First-principles data

bare CoSi2(111), ending in a Si-Co-Si trilayer, surface Si atom (bonded to 3 Co and 3 Si, and to O of the adsorbate; 0.1 Å below the adsorbate-free surface's top heavy atom) beside intact adsorbed Co2(CO)8, coverage 0.91 per nm²; r2SCAN+rVV10 (remark: at best metastable, as a reacted form is lower); min. Si-Co bond distance 2.22 Å; longest Si–Co bond 2.32 Å; smallest bond length d(Si–Si) 2.54 Å; maximum Si–Si bond length 2.59 Å; bond length between surface Si and adsorbate O 1.78 Å
(101)-oriented alpha-cristobalite SiO2 with a silanol number of 4.9 OH/nm2 (all single silanols), reaction O-AlEt2* + OH → O-AlEt(CH2CH2)* + H2O (hydrogen abstraction by a radical; following O-H* + AlEt3 → O-AlEt2* + C2H6; the grafted Al is bonded to one O and one OH of the surface), A_cell = 1.63 nm²; r2SCAN+rVV10; highest occupied orbital energy E_HOMO of the unreacted slab (vacuum level at zero) -5.91 eV; lowest unoccupied orbital energy of the unreacted slab on the vacuum scale -1.64 eV; post-reaction HOMO level of the slab relative to E_vac (any gaseous by-product removed) -4.16 eV; post-reaction slab LUMO (vs. vacuum, any volatile product removed) -1.73 eV
Mo (space group Im-3m), self-supporting film (orientation (111), thickness 1.18 nm), 13 layers of atoms, upper face decorated with ordered fluorine adatoms at an areal density of 5.8 nm⁻²; RPBE on rescaled r2SCAN geometries (remark: this method missed its lab check on elements' work functions); (Φ_top + Φ_bottom)/2 4.15 eV
a-InGaZnO (In:Ga:Zn = 2:3:1), O atom (neighbours Ga at 1.85 Å (which has 4 O), In at 2.09 Å (5 O), In at 2.21 Å (5 O); 2.16 Å from the defect) at an O vacancy (charge +1; the missing O was bonded to 1 In and 2 Ga; nearest metals Ga at 1.8 Å, In at 2.0 Å, Ga at 2.2 Å, Zn at 3.0 Å and In at 3.2 Å); HSE06 on r2SCAN geometries (remark: not checked against measurements; a learned potential made the glass; this form is never the stable one in HSE06); ¹⁷O isotropic hfcc -54.7 MHz; principal value of A(¹⁷O) with the smallest magnitude -42.7 MHz; intermediate-magnitude principal value of the ¹⁷O hyperfine tensor -42.9 MHz; oxygen-17 principal hyperfine parameter A of largest magnitude -78.4 MHz
amorphous GeS2, one NH3 molecule; transition-state theory on PBE0-D3(BJ) on r2SCAN+rVV10 geometries (remark: not checked against measurements; a learned potential made the glass; may hold only below about 10^-7 Pa; uncertain by an order of magnitude or more; a real film may be far more permeable; in some cells one of the path's saddles is unconfirmed, so the barrier may be too low, or a lower path may be missing, or the barrier is only a lower bound for its path, or the top is approximate, as no saddle converged); log10 of the permeability coefficient in mol/(m·s·Pa) at infinite dilution and 25 °C, median over 5 simulation cells -15.4
the reaction Ti(Cp)* + H* → Ti* + CpH* on Si/Ti-terminated Ti5Si3(0001); harmonic transition-state theory on r2SCAN+rVV10//rev-vdW-DF2 (remark: the same calculation in rev-vdW-DF2 missed its lab check on barriers; run without spin, with rev-vdW-DF2's change with spin added; the program warned about an electronic state; the path's real top is probably higher; only an estimate, as no saddle converged); common logarithm of the rate constant of the forward reaction in s⁻¹ per site, at 200 °C and unit coverages -22.7; common logarithm of the rate constant of the forward reaction in s⁻¹ per site, at 300 °C and unit coverages -16.6; common logarithm of the rate constant of the forward reaction in s⁻¹ per site, at 400 °C and unit coverages -12.4; log10 of the reverse rate constant in s⁻¹ at 300 °C, per site at unit coverages 2.8
Mg/Hf co-substituted AlN in the layered hexagonal phase, kept flat, with cation-site fractions of 16.7% and 16.7%, respectively, on a wurtzite-phase (0001) template at -2% epitaxial strain, single quasirandom Al32Mg8Hf8N48 supercell; r2SCAN+rVV10 (remark: not checked against measurements); total energy difference with respect to the wurtzite-phase film 400.9 meV per formula unit
monoclinic HfO2 (space group P21/c), Si on Hf's site next to Ti on Hf's site, charge -1, spin 1/2, about C1 symmetry, nucleus: Ti with 7 O at 2.01 to 2.33 Å and 1 Si at 2.83 Å, part of the defect and with the most spin; DD-PBE0 on HSE06 geometries (remark: transition-metal guests' couplings missed their lab check; much of the isotropic part may be the PAW potential's error; the orbital term is left out, and may be large); isotropic hyperfine parameter a for ⁴⁷Ti 44.0 MHz
grain boundary diffusion of O along the Σ5 (210)[001] symmetric tilt grain boundary in fcc Ir; RPBE (remark: the same calculation in r2SCAN missed its lab check); Q = E_f + Em along [001] (E_f = 0 if no defect must form) 1.02 eV; Q = E_f + Em along [1-20] (E_f = 0 if no defect must form) 1.02 eV; minimum activation energy over directions, referenced to bulk diffusion -1.61 eV; activation enthalpy of s·δ·Dgb relative to volume diffusion, lowest-energy direction -2.85 eV
MgAl2O4 spinel, point defect Rh_Mg; r2SCAN with HSE06 band edges; zero-phonon transition energy for electron capture by the q = +1 defect 4.69 eV; E_rel (e⁻ capture at q = +1) 1.29 eV; average phonon energy for electron capture in charge state +1 77 meV; lower bound on the Huang–Rhys factor S for electron capture in charge state +1 16.6; classical nonradiative multiphonon (NMP) barrier for electron capture in charge state +1 2.25 eV; emission FWHM at room temperature for electron capture in charge state +1 0.78 eV
a-InGaZnO (In:Ga:Zn = 1:4:1), Ga atom (bonded to 5 O at 1.88 to 1.99 Å), quenched sample no. 8, free of defects; LAK on r2SCAN geometries (remark: such values missed their lab check; a learned potential made the glass); ⁷¹Ga quadrupole coupling constant (C_Q) 13.3 MHz
O vacancy with 2 added H atoms near the monoclinic HfO2(001)/amorphous SiO2 interface, d_int = 2.0 Å (in a-SiO2, from interface #1); r2SCAN (remark: one site in one model; not checked against measurements); passivation reaction energy (negative if exothermic) exchanging atoms with H2 molecules (Fermi level at mid-gap of monoclinic HfO2) -0.20 eV
amorphous gallium zinc oxide with an atomic Ga:Zn ratio of 2:1, O atom (neighbours Ga at 1.83 Å (which has 4 O), Ga at 1.94 Å (5 O), Ga at 1.95 Å (4 O); 2.88 Å from the defect) at interstitial H (charge -1; as H on metal; nearest metals Ga at 1.6 Å, Zn at 2.5 Å, Zn at 3.0 Å, Zn at 3.1 Å and Zn at 3.2 Å); r2SCAN (remark: such values missed their lab check; a learned potential made the glass; usually not the lowest form at this charge); C_Q (e²qQ/h) of ¹⁷O 3.73 MHz; ηQ 0.79
MoC (space group P-6m2), F diffusing interstitially, via kick-out of C by F, along the fastest diffusion direction, [001]; RPBE + harmonic transition-state theory on rescaled r2SCAN geometries and vibrations (remark: not checked against measurements; most of the impurity would be trapped at vacancies, so a measured diffusivity would be lower); log10 diffusivity (m²/s, T = 100 °C) -39.1; log10 diffusivity (m²/s, T = 400 °C) -24.6; log10 diffusivity (m²/s, T = 800 °C) -17.9; activation energy for diffusion from the Arrhenius slope at 400 °C 2.41 eV; log₁₀[D₀/(m² s⁻¹)] at 400 °C -6.5
a-InGaZnO (In:Ga:Zn = 1:1:2), In atom (bonded to 5 O; 3.57 Å from the defect) at an O vacancy (charge +2; the missing O was bonded to 4 Zn; nearest metals Zn at 1.9 Å, Zn at 2.2 Å, Zn at 2.4 Å, Zn at 2.7 Å and Zn at 2.9 Å); HSE06 on r2SCAN geometries (remark: such values missed their lab check, which had only other elements; a learned potential made the glass); ¹¹⁵In quadrupolar coupling constant C_Q -190 MHz
amorphous gallium zinc oxide with an atomic Ga:Zn ratio of 1:2, Zn atom (bonded to 4 O; 1.92 Å from the defect) at an O vacancy (charge +2; the missing O was bonded to 4 Zn; nearest metals Zn at 1.9 Å, Zn at 2.1 Å, Zn at 2.4 Å, Zn at 3.0 Å and Zn at 3.3 Å); HSE06 on r2SCAN geometries (remark: such values missed their lab check; a learned potential made the glass); ⁶⁷Zn NQCC (C_Q) 29.9 MHz
a bilayer of ZrSSe (S-Zr-Se from the bottom) on SnS2 in AbC BcA stacking, sites lettered from the bottom, anions in capitals, strained to a common lattice; r2SCAN+rVV10 (remark: not checked against measurements); VBM at Γ relative to the vacuum level above -6.159 eV; wavefunction weight on layer 1 from the bottom at the valence band edge Ev 0.00 %; wavefunction weight on layer 2 from the bottom at the valence band edge Ev 100 %; conduction band minimum at M relative to the top vacuum level -5.372 eV; layer 1 character of the conduction-band minimum (bottom layer = 1) 47 %; layer 2 character of the conduction-band minimum (bottom layer = 1) 53 %
fourth transition state in the aqueous cleavage of the Si-N bond of Si(OSiH3)2(NH2)-NHSiH3 (a cluster model of silicon oxynitride) by two HF, 3 further explicit waters, etchant at 1 mol/L, its parts already together, associative path; at this point: Si-N breaks; ωB97M-V/SMD//B3LYP-D4; Wiberg bond order (WBO) of the silicon–nitrogen bond to the leaving group 0.07; IAO charge on the central Si atom 1.93 e; IAO charge on the leaving N -1.01 e
amorphous InGaZnO4 surface carrying 6.9 × 10¹⁴ OH/cm², band of the bend of OH bonded to two Zn (mixed with the twist of SiH2 bonded to two O; one mode per cell) at the reacting site after the step O-H* + O-SiH2(NHtBu)* → (O)2SiH2* + tBuNH2 (earlier: SiH2(NHtBu)2 binds at O-H and loses NHtBu as tBuNH2), 1.2 nm² per periodic cell; r2SCAN+rVV10 (remark: not checked against measurements; one small patch, and a learned potential made the glass; the product may have lower forms); IIR per cell (E ⊥ surface) 5.8 km/mol
Na/Ga co-substituted wurtzite ZnO with cation-site fractions of 16.7% Na and 16.7% Ga, zero external stress, single Zn32Na8Ga8O48 SQS cell, concerted ferroelectric switching via layered hexagonal geometry; r2SCAN (remark: not checked against measurements); barrier height for polarization switching 74.2 meV per formula unit; relative energy of the reversed state (initial state = 0, dopants not redistributed) -4.0 meV per formula unit; c-axis spontaneous polarization, half the polarization change on switching 81.7 μC/cm²
one O atom on free-standing graphene with a four-atom hole (one C and its three neighbours) whose 6 rim atoms each carry one H; r2SCAN+rVV10 (remark: not checked against measurements; roughly relaxed, and needn't be a minimum or a saddle); energy relative to the free atom held at the neck of the widest channel -0.52 eV
ligand-loss step in which adsorbed Cu(CF3C(O)CC(CF3)O) sheds its CF3C(O)CC(CF3)O ligand, which stays adsorbed, leaving Cu*, on η2-CuAl(001) terminated by both Al and Cu (axes b < c < a); rev-vdW-DF2 (remark: an earlier saddle may be higher); r(Cu···C) of the scissile bond in the transition structure 2.61 Å; imaginary frequency of the transition state (magnitude, rigid slab) 18 cm-1; transition-state net Bader charge of the adsorbate -2.41 e; ΔE_ZPE‡ for the forward reaction -0.01 eV
CoH(PF3)4 on Co/Si-terminated CoSi(100) with 5.1 preadsorbed CH3 per nm², slab cell with a surface area of 1.56 nm²; rev-vdW-DF2 (remark: it may split as it lands); Bader net charge Q_ads -0.05 e; change in work function due to adsorption 0.04 eV; ω_max of the adsorbate (harmonic) 2001 cm-1
yttrium-doped wurtzite Al0.67Sc0.33N (16.7% of cation sites), (0001) film, +2% biaxial strain, Al24Sc16Y8N48 SQS cell, homogeneous polarization switching via the h-BN-like structure; LDA (remark: the same calculation in r2SCAN+rVV10 missed its lab check; real films switch at far lower fields); forward-switching intrinsic Ec, from the steepest gradient of the energy–polarization path 8.3 MV/cm; intrinsic Ec from the steepest slope of the path (backward) 8.2 MV/cm
PtAl2 (space group Fm-3m), free-standing 1.67 nm thick (100) film, 11 atomic layers, both faces Al-terminated, 300 K, current along [001]; RPBE on rescaled r2SCAN geometries (remark: not checked against measurements); ballistic conductance per unit width 17.0 G₀/nm; area-normalized ballistic conductance 0.776 ×10¹⁵ S/m²; bulk-normalized ballistic conductance per area 0.864; bulk-normalized conductivity (CRTA, same τ as bulk) 0.786
RhAl (space group Pm-3m), under uniaxial tension along [100], all other stress components relaxed; r2SCAN; true tensile stress at 15% strain 17.7 GPa; true tensile stress at 17.5% strain 20.3 GPa; true tensile stress at 20% strain 22.7 GPa; true tensile stress at 22.5% strain 24.9 GPa; true tensile stress at 25% strain 26.6 GPa
Hf–Hg pair (neutral atoms, isolated), lowest state found, referenced to the free atoms; scalar-relativistic PBE0 (remark: not checked against measurements; lacks spin-orbit coupling, which matters here); interaction energy at a separation of 1.1 Å 198.0 eV; interaction energy at a separation of 1.2 Å 127.3 eV; interaction energy at a separation of 1.3 Å 83.26 eV; interaction energy at a separation of 1.4 Å 55.18 eV; interaction energy at a separation of 1.5 Å 36.98 eV; interaction energy at a separation of 1.6 Å 25.00 eV
theta-Al2O3, Ga_Al–Hf_Al complex, charge 0, spin 1/2, on the Al site with 4 O at a mean 1.77 Å and the Al site with 6 O at a mean 1.93 Å, about C1 symmetry, nucleus: Hf with 6 O at 2.02 to 2.25 Å, part of the defect and with the most spin; HSE06 (remark: hardly checked against measurements for such a metal; this charge is never the stable one; the orbital term is left out, and may be large; the isotropic part lacks core polarization); hafnium-177 hyperfine interaction tensor eigenvalue closest to zero 197 MHz; ¹⁷⁷Hf A-tensor eigenvalue of intermediate magnitude 213 MHz; ¹⁷⁷Hf principal hyperfine coupling constant (largest in magnitude) 233 MHz
iodine-doped SnO2 (space group P42/mnm) with 3.12% of the oxygen substituted (1.7×10²¹ dopant atoms/cm³), neutral dopants repeated periodically, r2SCAN lattice constants of the undoped host, site symmetry m (Cs), SOC neglected; TASK on r2SCAN geometries (remark: not checked against measurements; the host is distorted throughout the cell; another form is close in energy, and other methods may prefer it); rigid-band EF − E_CBM of the pure host at equal electron concentration 1.494 eV; DOS(EF) of the pristine host under equivalent rigid-band electron doping 2.3e+21 per eV per cm³
Zn2SnO4 (P4122) doped with Ce on 3.12% of the Zn sites (7.7×10²⁰ cm⁻³), neutral dopant in a periodic supercell, site coordinated by 4 O, undoped r2SCAN lattice parameters, without SOC; r2SCAN (remark: not checked against measurements; the relaxation didn't fully converge); Fermi energy above the conduction band edge for jellium doping of the pure host to the same electron density 0.969 eV
diffusion of the interstitial N along the Σ11 (113)[1-10] symmetric tilt grain boundary in fluorite NiSi2; PBEsol (remark: not checked against measurements; some host atoms leave their sites in the lowest form); energy change on moving the defect from bulk NiSi2 to the boundary (negative if energetically favourable) -1.70 eV
B on Si's site with added H near the interface of pseudomorphic Si0.75Ge0.25 on Si(001), 3.4 Å into the Si0.75Ge0.25 from interface 1; HSE06 (remark: one site in one model; shallow levels aren't counted); stable charge from the valence band maximum to the conduction band minimum of Si0.75Ge0.25 0.00 e